- amorphous In-Ga-Zn oxide (In:Ga:Zn = 1:2:1), O atom (bonded to 2 In, 1 Ga and 1 Zn; 3.25 Å from the defect) at interstitial H (charge -1; as a hydroxyl; nearest metals Ga at 2.5 Å, Ga at 2.6 Å, Ga at 2.6 Å, In at 2.7 Å and Ga at 3.4 Å): HSE06 on r²SCAN geometries (remark: such values missed their lab check; a learned potential made the glass; metals trap two of the electrons, and in HSE06 such forms are almost never as stable as charge +1; includes a lasting rearrangement of the glass) ¹⁷O C_Q -2.11 MHz
- WO$_{2}$Br$_{2}$* dissociation to WO$_{2}$Br* + Br* at the (110) surface of tungsten: r²SCAN+rVV10//rev-vdW-DF2 (remark: the same calculation in rev-vdW-DF2 missed its lab check) transition-state energy relative to the gas-phase reactant -4.96 eV
- addition WOCl$_{4}$(g) + N$_{2}$H$_{4}$(g) → W(NH$_{2}$NH)(OH)Cl$_{4}$(g): PBE0-D3(BJ)//ωB97X-D3(BJ) (remark: not checked against measurements) enthalpic barrier at 298 K from infinitely separated reactants along the singlet reaction path 30.4 kJ/mol
- aqueous Ge(OGeH$_{3}$)(OH)$_{2}$-OGeH$_{3}$ + HF reaction (Ge–O cleavage, GeO$_{2}$ cluster model), extra explicit waters: 3, etchant: 1 M, mechanism: associative: ωB97M-V/SMD//B3LYP-D4 (remark: this method missed its lab check; the change with temperature is unreliable) Gibbs free energy barrier at 80 °C (largest rise from the reactants or any preceding minimum) 53.9 kJ/mol, log10(k$_{Eyring}$/s⁻¹) per bond at 80 °C with 1 mol/L etchant 4.9
- gas-phase negative ion formation via e⁻ + WOBr → WBr + O⁻: ωB97M-V//ωB97X-D3(BJ) (remark: not checked against measurements) thermochemical reaction threshold ΔE(0 K) 5.96 eV
- InGaZnO$_{4}$ (amorphous), In atom (bonded to 6 O; 3.19 Å from the defect) at interstitial H (charge +1; as a hydroxyl; nearest metals In at 2.4 Å, In at 2.6 Å, Ga at 2.9 Å, In at 3.0 Å and Ga at 3.1 Å): HSE06 on r²SCAN geometries (remark: such values missed their lab check, which had only other elements; a learned potential made the glass) quadrupole coupling constant C_Q of ¹¹⁵In -165 MHz
- Si, vanadium interstitial, charge 0, spin 5/2, about Td symmetry, nucleus: V with 10 Si at 2.49 to 2.73 Å, part of the defect and with the most spin: r²SCAN on HSE06 geometries (remark: transition-metal guests' couplings missed their lab check; the ground state is unsure; the orbital term is left out, and may be large) isotropic part of the ⁵¹V A tensor -8.26 MHz, b(⁵¹V) (A$_{∥}$ = a + 2b) 0.00 MHz
- Σ = 17 symmetrical [1-10] tilt boundary on the (334) plane in f.c.c. copper: DFT-r2SCAN (remark: this method missed its lab check; a lower structure may exist; may depend on the cell's size) γ$_{GB}$ 0.610 J/m², BFV (boundary free volume per unit area) 0.06 Å
- amorphous HfO2 on amorphous InGaZnO4, O vacancy (charge +2; 5.2 Å into the amorphous InGaZnO4 from the interface; nearest its centre are In at 2.1 Å, O at 2.2 Å and O at 2.4 Å) in a stack: PBEsol on HSE06 geometries (remark: atoms' shifts narrowly missed their lab check; one small model of the interface; includes a wider rearrangement of the stack; atoms move off their sites) initial-state In 3d binding energy shift due to the defect, for a single atom 2.1 Å from the defect centre 0.39 eV, initial-state O 1s binding energy shift due to the defect, for a single atom 2.2 Å from the defect centre 0.39 eV, initial-state O 1s binding energy shift due to the defect, for a single atom 2.4 Å from the defect centre 0.35 eV, initial-state Zn 2p binding energy shift due to the defect, for a single atom 2.6 Å from the defect centre 0.44 eV, initial-state In 3d binding energy shift due to the defect, for a single atom 2.6 Å from the defect centre 0.53 eV, initial-state O 1s binding energy shift due to the defect, for a single atom 2.6 Å from the defect centre -0.63 eV
- CoSi$_{2}$ in Fm-3m, cubic, $\mathrm{Ge_{Si}}$ defect: optB86b-vdW on r²SCAN geometries (remark: not checked against measurements) Ge impurity formation energy, referenced to bulk Ge and bulk Si 0.68 eV
- an O dangling bond (backed by one Si) near the interface of SiO2 on Si(001) (model 2), 3.4 Å into the amorphous SiO2 from interface 2, total charge 0, reaction: O-H + H′2 → O-H′ + HH′: DFT-HSE06 (remark: one path at one site in one model; this method missed its lab check) forward activation energy 2.61 eV, reverse energy barrier 2.64 eV, total-energy change from initial to final state -0.02 eV
- reaction CHCHC(C(C)(CH))CHCHC* → CHCHCCHCHC* + CHCC* on Ru(10-11): rev-vdW-DF2 (remark: not checked against measurements) energy of reaction with all species adsorbed separately -0.60 eV
- sinoite (Si$_{2}$N$_{2}$O), nearest-neighbor $\mathrm{B_{Si}}$–$\mathrm{H_{i}}$ pair, charge 0, C1 symmetry, atom: the defect's H, with 1 O as neighbours: DFT-r2SCAN largest eigenvalue of the on-site force-constant matrix (all other atoms held fixed) 50.3 eV/Å², on-site force constant along the intermediate principal axis (all other atoms fixed) 2.64 eV/Å², self-force constant along the softest principal axis with the rest of the lattice frozen 0.37 eV/Å², harmonic ZPE(H) − ZPE(D) 85 meV
- SiF$_{2}$N(CH$_{3}$)$_{2}$* -> SiFN(CH$_{3}$)$_{2}$* + F* on IrSi(011) with Si termination, in the b < a < c setting: rev-vdW-DF2 (remark: not checked against measurements) energy of reaction with all species adsorbed separately -0.23 eV
- the gas-phase dissociative electron attachment e⁻ + Si(O)MeCl → Si(O)Me + Cl⁻: PBE0-D3(BJ)//ωB97X-D3(BJ) (remark: not checked against measurements) thermochemical reaction threshold ΔE(0 K) 0.99 eV
- amorphous InGaZnO_x (In/Ga/Zn molar ratio 2/1/1), O atom (bonded to 2 In, 1 Ga and 1 Zn; 3.38 Å from the defect) at interstitial H (charge -1; as a hydroxyl; nearest metals Ga at 2.3 Å, Zn at 2.5 Å, In at 2.7 Å, In at 2.8 Å and Zn at 2.8 Å): HSE06 on r²SCAN geometries (remark: such values missed their lab check; a learned potential made the glass; it may ionize in a larger cell; metals trap two of the electrons, and in HSE06 such forms are almost never as stable as charge +1; includes a lasting rearrangement of the glass) ¹⁷O C_Q -3.54 MHz
- pristine (110) facet of Mo, ordered monolayer of the thiol C11H24S (R-SH → RS* + ½ H2, R = undecyl): rev-vdW-DF2 (remark: this kind of calculation missed its lab check) coverage Γ of lowest E per molecule (tested at 3.58, 4.09 and 4.77) 3.58 molecules/nm²
- free-standing (010) slab of polar orthorhombic (Pca21) ZrO$_{2}$ with 4 cation layers, polarization axis c, lattice free to relax in plane, areas based on the as-cleaved geometry, adsorbate-free: r²SCAN+rVV10 (remark: not checked against measurements) surface energy (mean of both faces) 2.04 J/m², relative energy ΔE referenced to monoclinic P21/c bulk 890.2 meV per cation, energy of the parent bulk crystal relative to the bulk monoclinic (P21/c) phase 34.8 meV per cation, vacuum-level difference ΔE$_{vac}$ between the two sides (absolute value) 0.00 eV
- Si$_{0.5}$Ge$_{0.5}$(100)-(2×1) surface with one Cl on each dimer atom, after F has replaced 4.9 Cl per nm², reaction Cl(surface) + HF(g) → F(surface) + HCl(g), 1.23 nm² supercell: r²SCAN+rVV10 (remark: this method missed its lab check on metals; a rebuilt layer, which a real surface needn't reach; one random arrangement of the alloy) mean differential reaction energy over the range from zero to this coverage -0.09 eV, average reaction energy from 3.3 per nm² to this coverage 0.08 eV
- initially bare monoclinic HfO2(-111), then modified (O replaced by 2 F: 5.3 per nm²), recoil ejection of HfF from the surface, kick along the outward normal to the group HfF as a whole, which has 3 Hf-O and 4 Hf-F bonds to the surface and whose Hf lies 1.86 Å below the highest atom, 1.31 nm² cell at 0 K: HSE06 on r²SCAN geometries (remark: not checked against measurements) neutral HfF removal energy at frozen geometry 20.82 eV
- methyl-terminated amorphous SiO$_{2}$ with residual OH (2.8 Si-CH$_{3}$ and 1.4 OH per nm²), a model of SiOCH, bis(cyclopentadienyl)ruthenium adsorbed on a full inhibitor layer of (dimethylamino)trimethylsilane (bound by SiMe3(NMe2) + H* → SiC3H9* + C2H7N; 0.7 per nm²), surface cell area 1.45 nm²: transition-state theory on HSE06-D3(BJ)//r²SCAN+rVV10 (remark: not checked against measurements; one patch of a glass that a learned potential made; the slab may have a lower form; with estimated vibrations) Arrhenius E$_{a}$ for molecular desorption at 250 °C 0.60 eV, lg(k$_{des}$/s⁻¹), molecular desorption, T = 150 °C 9.1, lg(k$_{des}$/s⁻¹), molecular desorption, T = 250 °C 10.5, lg(k$_{des}$/s⁻¹), molecular desorption, T = 350 °C 11.4
- amorphous Si3N4 with 4.3 NH2 and 4.3 NH per nm², isopropoxodimethylaluminium adsorbed, 1.16 nm² cell: HSE06-D3(BJ)//r²SCAN+rVV10 (remark: not checked against measurements; one patch of a glass that a learned potential made; the slab has a lower form) adsorption energy for molecular (undissociated) adsorption, negative if favorable -2.11 eV
- gaseous BMeBr⁻, singlet, anion of: bromo(methyl)boron: ωB97X-D3(BJ) B–C distance 1.603 Å, B–Br distance 2.153 Å, Br–B–C angle 102 degrees
- MoSi$_{2}$ in I4/mmm, tetragonal, free-standing 0.91 nm thick (110) film, thickness of 4 atomic planes: PBEsol on rescaled r²SCAN geometries N(E$_{F}$) 0.333 states/(eV atom)
- 4H-SiC in P6$_{3}$mc, hexagonal, nearest-neighbor $\mathrm{C_{Si}}$–$\mathrm{O_{C}}$ pair, most stable configuration of each charge state: DFT-HSE06 (remark: not checked against measurements) lowest principal elastic dipole moment at charge +2 and E$_{F}$ = E$_{v}$ (positive sign: defect expands the lattice) -26.4 eV, intermediate principal value of the elastic dipole tensor (positive = expansive) for charge state +2, Fermi level at the VBM -15.8 eV, largest principal value of the elastic dipole tensor in charge state +2 with the Fermi level at the VBM (positive for lattice expansion) 4.5 eV
- GaAs, $\mathrm{C_{Ga}}$ defect, charge 0, 1 unpaired e⁻, defect conc. 1E20/cm³: PBEsol (partly with r²SCAN force constants) + T-matrix and Boltzmann transport (remark: the same calculation in r2SCAN missed its lab check; leaves out scattering by the defect's spin or reorientation; the change in the bonds probably reaches beyond the atoms calculated; from a small supercell, whose images affect the defect strongly) mean phonon-defect scattering rate at 0.5 THz (mass perturbation only) 0.0090 ns⁻¹, mean phonon-defect scattering rate at 1 THz (mass perturbation only) 0.16 ns⁻¹, mean phonon-defect scattering rate at 1.5 THz (mass perturbation only) 1.2 ns⁻¹, mean phonon-defect scattering rate at 2 THz (mass perturbation only) 6.3 ns⁻¹, mean phonon-defect scattering rate at 3 THz (mass perturbation only) 37 ns⁻¹, mean phonon-defect scattering rate at 4 THz (mass perturbation only) 8.1 ns⁻¹
- amorphous HfSiO4, reaction Si-O + H2O → Si-OH + H-O of one molecule with one Si-O bond, at one 1.59 Å bond picked for a low transition state, with the attacked Si bonded to 4 O, and the leaving O to 1 Si and 1 Hf at an angle of 117° to the bond: rev-vdW-DF2 on r²SCAN+rVV10 geometries (remark: barely checked against measurements; a learned potential made the glass; other bonds change too; probably about 0.2 eV too low, to judge by coupled cluster on molecules; the search is unsure in glasses with a metal; includes the molecule's move from another atom, where it may react more easily; the attacked bond doesn't fully break) barrier height from the molecule's lowest-energy configuration adjacent to the bond 1.37 eV
- the gas-phase ligand exchange CrO2Cl2 + AlH3 → CrH(O)2Cl + AlH2Cl: transition-state theory with Eckart tunneling on r²SCAN-D4//ωB97X-D3(BJ) (remark: not checked against measurements; overstated, as the saddle lies below the reactants; the pair may be trapped as a complex) base-10 logarithm of the limiting high-pressure rate constant k$_{∞}$ in cm³ molecule⁻¹ s⁻¹ at 100 °C -10.4, base-10 logarithm of the limiting high-pressure rate constant k$_{∞}$ in cm³ molecule⁻¹ s⁻¹ at 200 °C -10.9, base-10 logarithm of the limiting high-pressure rate constant k$_{∞}$ in cm³ molecule⁻¹ s⁻¹ at 300 °C -11.2, base-10 logarithm of the limiting high-pressure rate constant k$_{∞}$ in cm³ molecule⁻¹ s⁻¹ at 400 °C -11.4
- clean Co(0001) compared with amorphous HfO$_{2}$ with an OH density of 6.7 nm⁻², initial uptake of MoO2Cl2 after the inhibitor (dimethylamino)trimethylsilane (100 Pa; a full layer wherever it stays), under 10 Pa of precursor: transition-state theory on r²SCAN+rVV10 (no better than guessing on published processes) (remark: this method missed its lab check on sticking probabilities; first steps on ideal surfaces, not a film's selectivity; one patch of a glass that a learned potential made; this approach missed its lab check on selectivity; uptake on Co(0001) is rough) log10 of the uptake rate ratio of Co(0001) to HfO$_{2}$ at 250 °C 2.0
- one Cl atom replacing one O atom in amorphous In-Ga-Zn oxide (In:Ga:Zn atomic ratio 1:1:4), O site coordinated by one Ga (1.84 Å), two Zn (1.99, 2.25 Å) and one In (2.18 Å) in the pristine host, Fermi level at CBM, relative to ½Cl$_{2}$ and ½O$_{2}$: HISS (remark: a learned potential made the glass; not checked against measurements; one site in one model) charged-state formation energy (q = +1) 2.47 eV, charged-state formation energy (q = -1) 2.76 eV
- electron-attachment-induced PH$_{3}$ loss from gas-phase BH(PH$_{3}$) giving BH⁻: CCSD(T)//ωB97X-D3(BJ) (remark: not checked against measurements) thermochemical reaction threshold ΔE(0 K) 0.57 eV
- bare Pd(110), recoil ejection of Pd from the surface, kick along the outward normal to the Pd atom, which has 7 Pd-Pd bonds to the surface and is outermost, 0.86 nm² cell at 0 K, one trajectory after a recoil of 5.061 eV: r²SCAN molecular dynamics local magnetic moment in the atomic spheres of the Pd at 196.98 fs 0.10 μ_B, local magnetic moment in the atomic spheres of the Pd at 250.98 fs 0.04 μ_B